Ba2AgAu6Sn in C2/m
functional: r2SCAN
electrons per atom (filled shells, Ba 5p): 6.0
band centre from the Fermi level (filled shells, Ba 5p): -13.98 eV
electrons per atom (filled shells, Ag 4d): 9.9
band centre from the Fermi level (filled shells, Ag 4d): -4.71 eV
electrons per atom (filled shells, Au 5d): 9.8
band centre from the Fermi level (filled shells, Au 5d): -4.43 eV

FeZn5 in Cm
functional: r2SCAN
electrons per atom (filled shells, Fe 3d): 7.0
band centre from the Fermi level (filled shells, Fe 3d): -2.33 eV
electrons per atom (filled shells, Zn 3d): 10
band centre from the Fermi level (filled shells, Zn 3d): -7.83 eV

Ir2VScSb2 in Pmn21, No. 31
functional: r2SCAN
electrons per atom (filled shells, Sb 5s): 1.6
band centre from the valence band top (filled shells, Sb 5s): -10.34 eV
electrons per atom (filled shells, Sb 5p): 3.6
band centre from the valence band top (filled shells, Sb 5p): -3.90 eV

La2Rh4GaSn3 in P-4m2
functional: r2SCAN
electrons per atom (filled shells, La 5d): 2.0
band centre from the Fermi level (filled shells, La 5d): -2.40 eV
electrons per atom (filled shells, La 4f): 0.2
band centre from the Fermi level (filled shells, La 4f): -1.68 eV
electrons per atom (filled shells, Rh 4d): 8.5
band centre from the Fermi level (filled shells, Rh 4d): -2.45 eV

Ca3Y3MgSe8 in R-3m
functional: r2SCAN+rVV10
electrons per atom (filled shells, Y 4d): 1.9
electrons per atom (filled shells, Se 4p): 5.0
band centre from the Fermi level (filled shells, Se 4p): -4.06 eV

Ca2Pt4ZnSn3 in P-4m2
functional: r2SCAN
electrons per atom (filled shells, Pt 5d): 9.2
band centre from the Fermi level (filled shells, Pt 5d): -3.49 eV
electrons per atom (filled shells, Zn 3d): 10
band centre from the Fermi level (filled shells, Zn 3d): -7.32 eV
electrons per atom (filled shells, Sn 5s): 1.5
band centre from the Fermi level (filled shells, Sn 5s): -8.02 eV

MnBi4Te7 in C2/m, No. 12
functional: r2SCAN+rVV10
electrons per atom (filled shells, Bi 6s): 2.0
band centre from the valence band top (filled shells, Bi 6s): -10.79 eV
electrons per atom (filled shells, Bi 6p): 2.6
electrons per atom (filled shells, Mn 3d): 5.4
band centre from the valence band top (filled shells, Mn 3d): -3.26 eV
electrons per atom (filled shells, Te 5s): 1.9

La9Sb5O5 in P4/n, No. 85
functional: r2SCAN+rVV10
electrons per atom (filled shells, Sb 5p): 3.8
band centre from the Fermi level (filled shells, Sb 5p): -2.43 eV
electrons per atom (filled shells, O 2p): 4.7
band centre from the Fermi level (filled shells, O 2p): -5.31 eV

Sc3B5O12 in Pmna
functional: r2SCAN
electrons per atom (filled shells, Sc 3d): 1.1
band centre from the valence band top (filled shells, Sc 3d): -2.97 eV
electrons per atom (filled shells, B 2p): 1.0
band centre from the valence band top (filled shells, B 2p): -5.63 eV
electrons per atom (filled shells, O 2p): 4.9
band centre from the valence band top (filled shells, O 2p): -3.27 eV

Sn2Sc6P in P-62m, No. 189
functional: r2SCAN
electrons per atom (filled shells, Sc 3d): 1.9
band centre from the Fermi level (filled shells, Sc 3d): -1.45 eV
electrons per atom (filled shells, Sn 5s): 1.4
band centre from the Fermi level (filled shells, Sn 5s): -7.76 eV
electrons per atom (filled shells, Sn 5p): 3.4
band centre from the Fermi level (filled shells, Sn 5p): -2.40 eV

In5RhY in P4/mmm, No. 123
functional: r2SCAN
electrons per atom (filled shells, Y 4d): 2.4
band centre from the Fermi level (filled shells, Y 4d): -2.43 eV
electrons per atom (filled shells, Rh 4d): 8.5
band centre from the Fermi level (filled shells, Rh 4d): -2.58 eV
electrons per atom (filled shells, In 5s): 1.1
band centre from the Fermi level (filled shells, In 5s): -5.96 eV

C8H12FNO4S in P-1, No. 2
functional: r2SCAN+rVV10
electrons per atom (filled shells, N 2p): 3.3
band centre from the valence band top (filled shells, N 2p): -4.73 eV
electrons per atom (filled shells, S 3p): 1.4
band centre from the valence band top (filled shells, S 3p): -7.53 eV
electrons per atom (filled shells, F 2p): 5.3
band centre from the valence band top (filled shells, F 2p): -6.39 eV

Cd3Lu in Cmcm, No. 63
functional: r2SCAN
electrons per atom (filled shells, Lu 5d): 2.9
band centre from the Fermi level (filled shells, Lu 5d): -1.88 eV
electrons per atom (filled shells, Lu 4f): 14
band centre from the Fermi level (filled shells, Lu 4f): -5.51 eV
electrons per atom (filled shells, Cd 4d): 10
band centre from the Fermi level (filled shells, Cd 4d): -9.19 eV

Ga2Ni4La3 in C2/m, No. 12
functional: r2SCAN
electrons per atom (filled shells, Ga 4s): 1.2
band centre from the Fermi level (filled shells, Ga 4s): -6.90 eV
electrons per atom (filled shells, Ga 4p): 2.4
band centre from the Fermi level (filled shells, Ga 4p): -2.55 eV

CaLaMgSn in F-43m
functional: r2SCAN
electrons per atom (filled shells, La 5d): 2.8
band centre from the Fermi level (filled shells, La 5d): -1.84 eV
electrons per atom (filled shells, La 4f): 0.2
band centre from the Fermi level (filled shells, La 4f): -0.99 eV
electrons per atom (filled shells, Sn 5s): 1.5
band centre from the Fermi level (filled shells, Sn 5s): -7.49 eV

Tl6PaCl12 in R-3
functional: r2SCAN+rVV10
electrons per atom (filled shells, Tl 6s): 1.9
band centre from the Fermi level (filled shells, Tl 6s): -3.14 eV
electrons per atom (filled shells, Tl 6p): 0.8
electrons per atom (filled shells, Pa 6d): 2.5
electrons per atom (filled shells, Pa 5f): 1.6
band centre from the Fermi level (filled shells, Pa 5f): -2.69 eV

SnIr2LaSb in P4/nmm, No. 129
functional: r2SCAN
electrons per atom (filled shells, Sn 5s): 1.3
band centre from the Fermi level (filled shells, Sn 5s): -8.13 eV
electrons per atom (filled shells, Sn 5p): 2.6
band centre from the Fermi level (filled shells, Sn 5p): -3.60 eV
electrons per atom (filled shells, Sb 5s): 1.5
band centre from the Fermi level (filled shells, Sb 5s): -10.72 eV

BaCo2P2O8 in P-3, No. 147
functional: r2SCAN+U
electrons per atom (filled shells, O 2p): 5.2
band centre from the valence band top (filled shells, O 2p): -3.40 eV

GaPd6Sb2 in P-62m, No. 189
functional: r2SCAN
electrons per atom (filled shells, Pd 4d): 9.4
band centre from the Fermi level (filled shells, Pd 4d): -3.27 eV
electrons per atom (filled shells, Ga 4s): 1.2
band centre from the Fermi level (filled shells, Ga 4s): -7.22 eV
electrons per atom (filled shells, Ga 4p): 2.1
band centre from the Fermi level (filled shells, Ga 4p): -3.92 eV

Nb4V2Ge3C3 in C2/c
functional: r2SCAN
electrons per atom (filled shells, Nb 4d): 4.2
band centre from the Fermi level (filled shells, Nb 4d): -3.48 eV
electrons per atom (filled shells, V 3d): 3.9
band centre from the Fermi level (filled shells, V 3d): -2.61 eV
electrons per atom (filled shells, Ge 4s): 1.4
band centre from the Fermi level (filled shells, Ge 4s): -9.09 eV

sanbornite (barium disilicate)
functional: r2SCAN
electrons per atom (filled shells, Ba 5p): 5.9
band centre from the valence band top (filled shells, Ba 5p): -9.83 eV
electrons per atom (filled shells, Si 3p): 0.9
band centre from the valence band top (filled shells, Si 3p): -4.47 eV
electrons per atom (filled shells, O 2p): 5.2
band centre from the valence band top (filled shells, O 2p): -2.46 eV

BiAg2Y5 in I4/mcm, No. 140
functional: r2SCAN
electrons per atom (filled shells, Bi 6p): 3.8
band centre from the Fermi level (filled shells, Bi 6p): -2.98 eV

VTi3N in Pm-3m, No. 221
functional: r2SCAN
electrons per atom (filled shells, Ti 3d): 2.8
band centre from the Fermi level (filled shells, Ti 3d): -1.81 eV
electrons per atom (filled shells, V 3d): 3.8
band centre from the Fermi level (filled shells, V 3d): -1.37 eV
electrons per atom (filled shells, N 2p): 4.2
band centre from the Fermi level (filled shells, N 2p): -5.31 eV

Ti5TaSn2 in I4/mmm
functional: r2SCAN
electrons per atom (filled shells, Sn 5p): 3.1
band centre from the Fermi level (filled shells, Sn 5p): -3.10 eV

CaAg2Rb3F9 in P-3m1, No. 164
functional: r2SCAN
electrons per atom (filled shells, Rb 4p): 6.0
band centre from the valence band top (filled shells, Rb 4p): -9.23 eV
electrons per atom (filled shells, Ag 4d): 9.3
band centre from the valence band top (filled shells, Ag 4d): -2.76 eV
electrons per atom (filled shells, F 2p): 5.7
band centre from the valence band top (filled shells, F 2p): -3.34 eV

Cd3Zn3B4O12 in R3, No. 146
functional: r2SCAN
electrons per atom (filled shells, Cd 4d): 9.9
band centre from the valence band top (filled shells, Cd 4d): -6.57 eV
electrons per atom (filled shells, Zn 3d): 9.9
band centre from the valence band top (filled shells, Zn 3d): -4.28 eV
electrons per atom (filled shells, B 2p): 1.0
band centre from the valence band top (filled shells, B 2p): -4.61 eV

GaRuNiZr in F-43m, No. 216
functional: r2SCAN
electrons per atom (filled shells, Zr 4d): 3.0
band centre from the Fermi level (filled shells, Zr 4d): -3.05 eV
electrons per atom (filled shells, Ni 3d): 8.8
band centre from the Fermi level (filled shells, Ni 3d): -2.56 eV
electrons per atom (filled shells, Ru 4d): 7.5
band centre from the Fermi level (filled shells, Ru 4d): -2.53 eV

NpPb2Tl2O6 in C2/m, No. 12
functional: r2SCAN+U
electrons per atom (filled shells, Tl 6s): 1.8
band centre from the valence band top (filled shells, Tl 6s): -3.45 eV
electrons per atom (filled shells, Tl 6p): 0.6
band centre from the valence band top (filled shells, Tl 6p): -2.82 eV
electrons per atom (filled shells, Pb 6s): 1.8
band centre from the valence band top (filled shells, Pb 6s): -5.70 eV

Zn2LaGe in P4/mmm, No. 123
functional: r2SCAN
electrons per atom (filled shells, La 5d): 2.9
band centre from the Fermi level (filled shells, La 5d): -2.22 eV
electrons per atom (filled shells, La 4f): 0.1
band centre from the Fermi level (filled shells, La 4f): -1.52 eV
electrons per atom (filled shells, Zn 3d): 10
band centre from the Fermi level (filled shells, Zn 3d): -7.24 eV

MoWBiNaO8 in I-4, No. 82
functional: r2SCAN
electrons per atom (filled shells, Mo 4d): 3.4
band centre from the valence band top (filled shells, Mo 4d): -4.22 eV
electrons per atom (filled shells, O 2p): 4.8
band centre from the valence band top (filled shells, O 2p): -2.59 eV

CrMg2H6 in Fm-3m, No. 225
functional: r2SCAN
electrons per atom (filled shells, Cr 3d): 5.5
band centre from the Fermi level (filled shells, Cr 3d): -2.86 eV
electrons per atom (filled shells, H 1s): 1.4
band centre from the Fermi level (filled shells, H 1s): -5.09 eV

Bi2Th3N2 in C2/m, No. 12
functional: r2SCAN+rVV10
electrons per atom (filled shells, Th 6d): 2.0
band centre from the Fermi level (filled shells, Th 6d): -3.23 eV
electrons per atom (filled shells, Th 5f): 0.6
band centre from the Fermi level (filled shells, Th 5f): -2.37 eV
electrons per atom (filled shells, Bi 6s): 1.6
band centre from the Fermi level (filled shells, Bi 6s): -10.62 eV